Calculated properties

Compound & Space group & System & Theory & Remark & Result & observed \\
\hline
downeyite (SeO₂) & - & +6.75% shear, axes [110] and [001] & HSE06+D3(BJ) & - & calculated minimum vertical band gap 5.256 eV; median of the energy distribution of optical transitions 8.547 eV & - \\
RbKCdO2 & I4mm & -1.5% biaxial strain in the (001) plane & PBEsol+D3(BJ) & - & calculated minimum vertical band gap 1.594 eV & - \\
Ca₅BaO₆ & C2/m, no. 12 & biaxial ε_∥ = +1.5%, (001) plane & DFT-HSE06 & - & calculated minimum vertical band gap 4.892 eV; elastic strain energy 4.062 meV/atom; mean biaxial stress (tension positive) 3.102 GPa & - \\
ordered Ge₀.₅Sn₀.₅O₂ & C2, no. 5 & at p = 2.5 GPa & HSE06@PBE & - & calculated minimum vertical band gap 3.178 eV & - \\
C₈H₁₈As₂O₄ & C2/m, no. 12 & - & DFT (LDA) & - & calculated minimum vertical band gap 4.145 eV & - \\
C18H10S4 & P-1 & at 4 GPa & DD-RSH-CAM & - & calculated minimum vertical band gap 1.462 eV & - \\
Mg3WN4 & C2/m & +1% biaxial strain in the (001) plane & mBJ & - & calculated minimum vertical band gap 3.497 eV & - \\
LiHF2 & R-3m & - & DFT-HSE06 & - & calculated minimum vertical band gap 10.63 eV & - \\
C4H6AuF6N2P & Pa-3 & -2% uniaxial strain along [110] & HSE06+D3(BJ) & doubtful: the cells may differ in a second way, such as a distortion that only some of them made, so their differences needn't come from the stated change & calculated minimum vertical band gap 5.888 eV & - \\
C₄H₁₀Se & P1, no. 1 & - & DD-r2SCANH & - & calculated minimum vertical band gap 6.589 eV & - \\
VF4 & P21/c & spins alternating (001) planes & TPSSh & - & calculated minimum vertical band gap 2.763 eV; largest on-site spin moment 0.959 μ_B & - \\
C₅₄H₅₈Si₂ & P1̄, no. 2 & - & HSE06+D3(BJ) & - & calculated minimum vertical band gap 1.135 eV & - \\
SiCl₃ & R3̄, no. 148 & biaxial ε_∥ = -1.6%, (0001) plane & HSE06+D3 & - & calculated minimum vertical band gap 6.576 eV; harmonic average of the effective mass of holes over crystal directions 2.572 m_0; elastic strain energy 0.912 meV/atom; mean biaxial stress (tension positive) -0.230 GPa & - \\
SnZr₂S₆ & P3̄m1, no. 164 & - & B3LYP & - & calculated minimum vertical band gap 2.853 eV & - \\
Cd₂Mg₂CsAs₃ & Pmmm, no. 47 & - & DFT-HSE06 & - & calculated minimum vertical band gap 1.344 eV & - \\
SrS3 & P-421m & - & B1WC & - & calculated minimum vertical band gap 2.563 eV & - \\
C₄Si & R3m, no. 160 & uniaxial strain ∥ [0001]: +2.4%, transverse dimensions constant & DFT-r2SCAN & - & calculated minimum vertical band gap 3.388 eV & - \\
ordered Mg₀.₅Cd₀.₅CO₃ & R3̄, no. 148 & with the lattice vectors of MgFeC₂O₆ & TASK & - & calculated minimum vertical band gap 6.689 eV & - \\
Kr & Fm3̄m, no. 225 & - & DD-r2SCANH & - & calculated minimum vertical band gap 12.18 eV & Kr (solid, Fm-3m): band gap 11.6 eV (single crystal) \\
YCu2BiO2Se2 & Cmm2 & at 10 GPa & GW (G₀W₀@r2SCAN) & - & calculated minimum vertical band gap 2.263 eV & - \\
AlCuSiTe₄ & I4̄, no. 82 & - & WC & - & calculated minimum vertical band gap 1.398 eV & - \\
LuAuSnS3 & Cmcm & - & DFT-HSE06 & - & calculated minimum vertical band gap 1.590 eV & - \\
W₂ZnLu₂Pb₂O₁₂ & R3̄, no. 148 & - & DFT-HSE06 & - & calculated minimum vertical band gap 3.697 eV & - \\
Sr₂Pb₂Mg₂P₂BiSb & Cm, no. 8 & with the lattice vectors of Sr₂Ca₂Mg₂P₂BiSb & DFT-r2SCAN & - & calculated minimum vertical band gap 0.983 eV & - \\